According to DFT (r2SCAN), an In atom (neighbours O at 2.00, 2.09, 2.19, 2.22 and 2.25 Å; nearest metal Zn at 3.02 Å; 3.99 Å from the defect) at interstitial H (charge 0; as H on metal; nearest metals Zn at 1.8 Å, Zn at 1.8 Å, Zn at 2.1 Å, Zn at 2.4 Å and Ga at 3.0 Å) in amorphous In-Ga-Zn oxide (In:Ga:Zn = 1:3:6) (remark: a learned potential made the glass; the structure isn't a minimum in HSE06; this method's Ga and In couplings were 30 to 70% too small in two measured radicals; the isotropic part lacks core polarization; this form is never the stable one in HSE06) has an isotropic ¹¹⁵In hyperfine coupling of -45.2 MHz, a principal ¹¹⁵In hyperfine value (smallest in size) of -43.7 MHz, a principal ¹¹⁵In hyperfine value (middle in size) of -45.6 MHz and a principal ¹¹⁵In hyperfine value (largest in size) of -46.4 MHz. At the harmonic transition-state theory on optB88-vdW//rev-vdW-DF2 level, TiI4* + SiH3* → TiI3* + SiH3I* on C54-TiSi2(111) (Si termination) (remark: the same calculation in rev-vdW-DF2 missed its lab check on barriers) shows a log10 of the forward rate constant in s⁻¹ (200 °C, per site at unit coverages) of 7.6, a log10 of the forward rate constant in s⁻¹ (300 °C, per site at unit coverages) of 8.4 and a log10 of the forward rate constant in s⁻¹ (400 °C, per site at unit coverages) of 8.9. According to CCSD(T)//ωB97X-D3(BJ), the gas-phase ion-pair formation e⁻ + SnCl2(NH3) → SnCl2⁻ + NH3⁺ + e⁻ (remark: not checked against measurements) has a thermochemical threshold energy at 0 K of 9.45 eV. At the DD-r2SCAN level, B_{i} in 4H-SiC (space group P63mc) (spin magnetic moments of 0 and 1 μB in charge states +3 and +2, respectively, metastable in charge state +2) (remark: one vibration describes it poorly; such barriers missed their lab check, and real ones can be far lower) shows a classical capture barrier from the configuration-coordinate curves (hole capture at charge +2) of 0.19 eV. According to r2SCAN on r2SCAN+rVV10 geometries, a C atom (in a molecule with no bond to the surface; bonded to H and 2 C; one of 5 alike) of intact adsorbed benzaldehyde on (101) face of alpha-cristobalite SiO2 carrying 4.9 hydroxyls per square nanometre as single silanols (coverage = 0.61/nm2) has a Bader charge of C (ground state) of -0.02 e, a Bader charge of C (with the core hole, counting its charge) of -1.21 e, an adsorbate's gain of Bader electrons with the core hole (which overstates the charge transfer) of 0.07 and a range of the initial-state C 1s shifts over the like atoms (highest less lowest) of 0.28 eV. At the PBE0-D3(BJ) on r2SCAN+rVV10 geometries level, the reaction Al-N + NH3 → Al-NH2 + H-N of one molecule with one Al-N bond in glassy AlN (at one 2.06 Å bond picked as typical, with the attacked Al bonded to 4 N, and the leaving N to 5 Al at angles of 90°, 96°, 110° and 154° to the bond) (remark: a learned potential made the glass; the molecule falls apart with no barrier) shows a calculated gap of the cell at Γ (in the product) of 4.37 eV. According to PBEsol ΔSCF on r2SCAN+rVV10 geometries, a surface Rh atom (bonded to 9 Rh, and to Cl of the adsorbate; level with the adsorbate-free surface's top heavy atom; one of 4 alike) beside reacted NbCl5 (split into Cl4Nb (on Rh) and Cl (on Rh)) on uncovered (111) face of rhodium (coverage = 1.01/nm2) (remark: its lab check passed, but had no case like this; other products may be lower) has a core-level Rh 3d5/2 binding energy (from the Fermi level, calibrated to one measured line) of 306.91 eV and a core-level Rh 3d5/2 binding-energy shift (relative to the substrate's own line) of -0.31 eV. According to HISS, near-interfacial V_O defect containing 2 added F atoms, a-SiO2 on a-InGaZnO4 (in the amorphous InGaZnO4, 6.4 Å away from interface 1) (remark: one site in one model; a nearby site is lower; a lower state of another sort isn't counted; a lower structure may be missing; not checked against measurements) has a passivation reaction energy (negative if exothermic) exchanging atoms with F2 molecules (Fermi level at mid-gap of amorphous InGaZnO4) of -5.59 eV and a passivation reaction energy (negative if exothermic) from 2 HF, releasing H2 (Fermi level at mid-gap of amorphous InGaZnO4) of 0.49 eV. According to r2SCAN ΔSCF, a Zn atom (neighbours O at 1.98, 1.99 and 2.01 Å; H at 1.67 Å; nearest metal Zn at 2.73 Å; 1.67 Å from the defect) at an O vacancy holding one H (charge +1; as H on metal; the missing O was bonded to 1 In, 1 Ga and 2 Zn; nearest metals Zn at 1.9 Å, Zn at 1.9 Å, In at 2.3 Å, Ga at 2.9 Å and Ga at 3.6 Å) in amorphous In-Ga-Zn-O (In:Ga:Zn = 1:1:2) (remark: not checked against measurements; a learned potential made the glass; without the cell's charged background, about 0.2 eV higher per unit of positive charge) has a core-level Zn 2p binding-energy shift (relative to its element's mean in the defect-free film) of 0.42 eV. At the optB88-vdW//rev-vdW-DF2 level, the dissociation of adsorbed SiClF into adsorbed SiF and adsorbed Cl on the Ru/Si-terminated (110) surface of CsCl-type RuSi (remark: the same calculation in rev-vdW-DF2 missed its lab check) shows an activation barrier from the adsorbed reactant of 0.64 eV. According to r2SCAN+rVV10, the P21/c monoclinic phase of Hf0.5Zr0.5O2 with Gd dopants at 6.25% of cation sites and charge-neutralizing O vacancies at 1.56% of sites (in-plane lattice fixed to the polar phase's (001) plane at -3% biaxial strain, most stable orientation of this phase, one Hf15Zr15Gd2O63 special quasirandom structure) (remark: not checked against measurements) has a mean static permittivity (at fixed strain) of 17.4, a static permittivity normal to the film (at fixed strain, with its long axis along the film's normal and its twofold axis in the film's plane) of 15.2, a mean optical permittivity of 4.70, a lowest principal static permittivity (at fixed strain) of 15.0, a middle principal static permittivity (at fixed strain) of 18.0 and a highest principal static permittivity (at fixed strain) of 19.1. At the LAK on r2SCAN geometries level, an O atom (bonded to 2 In and 2 Zn; 3.76 Å from the defect) at interstitial H (charge -1; as H on metal; nearest metals In at 1.9 Å, Zn at 1.9 Å, In at 2.3 Å, Ga at 3.1 Å and In at 3.3 Å) in InGaZnO4 in a low-density amorphous state at 4.75 g/cm³ (remark: such values missed their lab check; a learned potential made the glass; usually not the lowest form at this charge; includes a lasting rearrangement of the glass; the sign means little, as η is near 1) shows a quadrupole coupling C_Q of ¹⁷O of -2.92 MHz. According to r2SCAN+rVV10, AlN, layered hexagonal, buckling suppressed by constraint, cation-site dopants Ca (8.33%) and Si (8.33%) (epitaxially strained to the (0001) plane of the wurtzite phase at -2% biaxial strain, single Al40Ca4Si4N48 SQS) (remark: not checked against measurements) has a lattice constant a of 3.078 Å and a lattice constant c of 4.676 Å. At the r2SCAN+rVV10//rev-vdW-DF2 level, the reaction Ti(CH3CH(CH3)O)4(g) + 9/4 [Al(CH3)2Cl]2(g) → Al3Ti(s) + 3/2 AlCl3(g) + 4 CH3C(CH3)O(g) + 3 CH3CCH(g) + 19/2 H2(g) (remark: this method missed its lab check, putting depositions too far uphill) shows an electronic reaction energy of 19.55 eV, a reaction free energy with each gas at 1 bar (200 °C) of 8.14 eV, a reaction free energy with each gas at 1 bar (300 °C) of 6.21 eV and a reaction free energy with each gas at 1 bar (400 °C) of 4.28 eV. At the RPBE//r2SCAN+rVV10 level, the reaction H(g) → H(surface) on H adsorbed on clean Mo(110), coverage 1.2 nm⁻² (surface area of 0.84 nm² per cell) (remark: r2SCAN+rVV10 missed its lab check) shows a mean reaction energy (from zero up to this coverage) of -2.87 eV. At the PBEsol ΔSCF on r2SCAN+rVV10 geometries level, an N atom (bonded to 2 H, and to Ti of the surface) of intact adsorbed NH2 on clean TiN(100) (coverage = 0.86/nm2) (remark: its lab check passed, but had no case like this; the hole is probably overscreened in this small cell) shows a core-level N 1s binding energy (from the Fermi level, calibrated to one measured line) of 397.65 eV and a core-level N 1s binding-energy shift (relative to the substrate's own line) of 0.21 eV. At the ωB97X-D3(BJ) level, gas-phase ligand exchange between Ta(CH3)3Cl2 and Si2H6 to form TaH(CH3)2Cl2 and CH3SiH2SiH3 shows a Ta-H distance (new bond in the first product) of 1.75 Å, a Ta-H Mayer bond order (new bond in the first product) of 0.98, a Hirshfeld charge on the Ta in the first product of 0.63 e, a Si-C distance (new bond in the second product) of 1.88 Å, a Si-C Mayer bond order (new bond in the second product) of 1.11 and a Hirshfeld charge on the Si at the reaction site in the second product of 0.23 e. According to B3LYP-D4/C-PCM with no outer waters, [Ce(HO2)(H2O)7]³⁺(aq) (distorted capped square antiprismatic, singlet, ligand bound by 1 O and 1 OH, protonated at coordinated O; ligand, in any protonation state: peroxide) has a highest harmonic wavenumber of 3823 cm-1. According to hybrid DFT (HSE06), In on Ga's site next to a vacancy of N in wurtzite GaN (space group P63mc) (net spin 0 μB at charge +3 and 1 μB at charge +2) (remark: such energies were too low in their lab check) has a vertical emission energy if radiative (electron capture at charge +3) of 2.24 eV and a vertical photoionization energy (hole release from charge +3) of 0.97 eV. According to PBEsol on r2SCAN+rVV10 geometries, a free-standing HfO2 slab (parent phase: polar orthorhombic Pca21, orientation: (010), cation layers: 2) (polar axis ∥ c, surface O-to-F exchange (2 F per O) at a coverage of 2 exchanged O per 26 Å² on each face) (remark: not checked against measurements; the film left that phase as it relaxed, and what it became depends on the search) has an excess energy per surface area (mean of both faces, relative to the crystal and free HF and H2O at 0 K) of -1.343 J/m², an energy relative to the bulk monoclinic (P21/c) phase and free HF and H2O at 0 K of -1043.2 meV per cation, an energy change from the bare film (per O replaced by 2 F, taking up HF and giving off H2O, negative if favorable) of -2.576 eV and a magnitude of the difference between its faces' vacuum levels of 0.00 eV. At the ωB97M-V//PBE0-D3(BJ) level, the gas-phase reaction IrF3 → IrF2 + F (remark: not checked against measurements) shows a reaction enthalpy at 298 K of 293.1 kJ/mol. According to hybrid DFT (HSE06), Cu_{i} in zincblende Ge0.5Si0.5 has a distance from the Cu atom to its nearest neighbour, Si (charge +1) of 2.41 Å. At the PBE0-D3(BJ) level, the gas-phase reaction Cu(dmap)2 → Cu(CH3N(CH2)CH2CH(CH3)O) + Hdmap (Hdmap: 1-dimethylamino-2-propanol, dmap: 1-dimethylamino-2-propoxide) shows a magnitude of the transition state's imaginary frequency of 285 cm-1, a C-H distance in the transition state (breaking bond) of 1.756 Å, a Cu-O distance in the transition state (breaking bond) of 2.248 Å and a O-H distance in the transition state (forming bond) of 1.051 Å. According to PBEsol on r2SCAN geometries, 1/6[11-2](111) slip in cubic Ag (space group Fm-3m) (next to a pre-existing ISF, as in twin formation) (remark: not checked against measurements) has a unstable stacking fault energy (relaxed only along the normal, relative to the perfect crystal) of 134 mJ/m² and a fault energy after the whole slip (relaxed only along the normal, relative to the perfect crystal) of 27.5 mJ/m². According to B2GP-PLYP-D3(BJ)//ωB97X-D3(BJ), gaseous OH (name: hydroxyl radical) has an adiabatic electron affinity of 1.74 eV. According to hybrid DFT (HSE06), the H_{i}–O_{i} center in alpha-Al2O3 (space group R-3c) (charge 0, spin 1/2, about C1 symmetry, nucleus: H with 1 O at 1.00 Å, part of the defect, 2.29 Å from the atom with the most spin) (remark: this charge is never the stable one) has a principal ¹H hyperfine value (smallest in size) of 16.5 MHz, a principal ¹H hyperfine value (middle in size) of -27.9 MHz and a principal ¹H hyperfine value (largest in size) of -50.8 MHz. According to DFT (r2SCAN), wurtzite Al0.75Sc0.25N with Si on 2.08% of the cation sites and C on 2.08% of the anion sites (stress-free, one quasi-random Al35Sc12SiCN47 cell) has a static permittivity perpendicular to c (at fixed strain) of 9.19 and a static permittivity along c (at fixed strain) of 12.24. At the transition-state theory with Eckart tunneling on ωB97M-V//ωB97X-D3(BJ) level, the gas-phase abstraction Ru(EtCp)2 + CH3 → Ru(cyclo[C(CH2CH2)CHCHCHCH])(EtCp) + CH4 (remark: not checked against measurements) shows a log10 of the reaction probability per collision (100 °C, high-pressure limit) of -10.6, a log10 of the reaction probability per collision (200 °C, high-pressure limit) of -9.4, a log10 of the reaction probability per collision (300 °C, high-pressure limit) of -8.5 and a log10 of the reaction probability per collision (400 °C, high-pressure limit) of -7.9. According to ωB97M-V//ωB97X-D3(BJ), the gas-phase dissociation SnMe3Et⁺ → SnMe2Et⁺ + CH3 (remark: not checked against measurements) has a dissociation energy at 0 K of 1.09 eV. According to r2SCAN+rVV10, one CO2 molecule in hydrogenated amorphous silicon carbonitride (SiCN:H) with 39% H (modelled as Si36N22C28H54) (at one cell's bottleneck, centred 2.18 Å from the nearest atom of the undisturbed glass, closest contact O to H 2.37 Å, at the transition state) (remark: the glass is a bond-switching model; for the intact gas, which may also react with the glass; the top is approximate, as no saddle converged) has a harmonic wavenumber of the guest with the glass held still (highest mode) of 2410 cm-1, a harmonic wavenumber of the guest with the glass held still (2nd highest mode) of 1350 cm-1, a harmonic wavenumber of the guest with the glass held still (3rd highest mode) of 630 cm-1, a harmonic wavenumber of the guest with the glass held still (4th highest mode) of 630 cm-1, a harmonic wavenumber of the guest with the glass held still (5th highest mode) of 170 cm-1 and a harmonic wavenumber of the guest with the glass held still (6th highest mode) of 100 cm-1. According to ωB97M-V//ωB97X-D3(BJ), the gas-phase dissociation Co(EtCp)⁺ → Co⁺ + EtCp (remark: not checked against measurements; unsure, as CCSD(T) disagrees) has a dissociation energy at 0 K of 3.69 eV. According to r2SCAN+rVV10, one triplet O2 molecule in glassy Si2N2O (remark: not checked against measurements; a learned potential made the glass; the search can miss sites where the gas takes an electron or reacts; for the intact gas, which may also react with the glass; in some cells the gas is partly an ion, which semilocal DFT favours, or the gas reacts beyond the saddle, or another electronic state may be lower, or some of the gas's spin passes to the glass) has a barrier to permeation (highest point of the easiest path through the glass, relative to the free gas, median over 5 cells) of 3.38 eV, a barrier to permeation with zero-point energy (highest point of the easiest path through the glass, relative to the free gas, median over 5 cells) of 3.45 eV, a barrier to diffusion (highest point of the easiest path through the glass, relative to the lowest site, median over 5 cells) of 3.08 eV and a barrier to diffusion with zero-point energy (highest point of the easiest path through the glass, relative to the lowest site, median over 5 cells) of 3.09 eV.